BLYP predicts that triclinic CaZrPbO5 in P-1 has a calculated smallest direct gap of 1.736 eV.

LDA gives tetragonal beryllium sulfate in I-4 a calculated smallest direct gap of 7.322 eV.

HSE06 gives Na2TlInBr4 in P2/m (+3% uniaxial strain along [100], other dimensions held) a calculated smallest direct gap of 3.411 eV, an energy relative to the unstrained cell of 2.166 meV/atom and a uniaxial stress, positive in tension of 0.693 GPa.

B1WC predicts that monoclinic PdGeS4 in P2/m (under 2 GPa pressure) has a calculated smallest direct gap of 1.541 eV.

LDA gives hexagonal Ba2SrCl6 in P-62m a calculated smallest direct gap of 4.124 eV.

HSE06 predicts that ZnIn2SnAs4 in I-42m has a calculated smallest direct gap of 0.504 eV.

HSE06 predicts that triclinic SnTiSiGeO7 in P1 (lattice fixed to that of SnHfSiGeO7) has a calculated smallest direct gap of 2.899 eV.

HSE06 predicts that trigonal Cd4Se3Te in P3m1 has a calculated smallest direct gap of 0.956 eV.

SCAN predicts that KAsO3 in R-3 has a calculated smallest direct gap of 4.001 eV.

GW (G₀W₀@r2SCAN) gives monoclinic tellurium disulfide in C2 ((100) in-plane biaxial strain of +3.6%) a calculated smallest direct gap of 1.767 eV.

HSE06 gives tetragonal Na2LiTaS4 in P-42m (+1% uniaxial strain parallel to [100]) a calculated smallest direct gap of 4.323 eV, an energy relative to the unstrained cell of 0.281 meV/atom and a uniaxial stress, positive in tension of 0.245 GPa.

HSE06 gives rhombohedral K3Cu3P2 in R-3m a calculated smallest direct gap of 2.086 eV.